{"formula": "cesium chlorate", "sg": "R3m", "xc": "HSE06", "computed minimum vertical gap between the valence and conduction bands [eV]": 6.99, "computed energy gap including spin-orbit interaction [eV]": 6.96}
{"formula": "LiRa2IO6", "sg": "Fm-3m", "xc": "HSE06", "computed minimum vertical gap between the valence and conduction bands [eV]": 4.00, "computed energy gap including spin-orbit interaction [eV]": 4.00, "computed lowest direct bandgap including spin-orbit interaction [eV]": 4.00}